{"compound": "ordered Ge0.25Si0.75O2", "space_group": "C2/m", "method": "GW (G₀W₀@PBE)", "calculated smallest direct gap [eV]": 6.151}
{"compound": "ScBN2", "space_group": "P3m1", "method": "HSE06", "calculated smallest direct gap [eV]": 3.183}
{"compound": "Sb2Se2Te", "space_group": "R-3m", "method": "HSE06@PBE", "calculated smallest direct gap [eV]": 0.509}
{"compound": "LaN3O9", "space_group": "C2221", "method": "PBE0@PBE", "calculated smallest direct gap [eV]": 3.188}